DFT results

crystal  space group  case  method  remark  net moment [μB per atom]
Co3Al2Si  P4/mmm  -  r2SCAN meta-GGA  -  0.24
rhombohedral Ca$_2$Co$_3$Ag  R$\bar{3}$m  -  WC  -  0.61
orthorhombic Sc$_3$Ti$_2$GaCo$_6$  Immm  -  rev-vdW-DF2  -  0.17
trigonal BaCoSiO$_6$  P312  on the lattice of BaIrSiO6  MN15-L  -  0.33
YCrO3  R-3c  -  PBEsol+SOC  not the ground state  0.60
rhombohedral europium oxychloride (EuOCl)  R$\bar{3}$m  -  LDA (VWN)  -  2.00
cubic Co$_7$In  Fm$\bar{3}$m  -  PBEsol+SOC  -  1.33
trigonal diiron silicide (Fe$_2$Si)  P$\bar{3}$m1  +1.5% shear strain between [0001] and [11-20]  HSE12s  -  1.88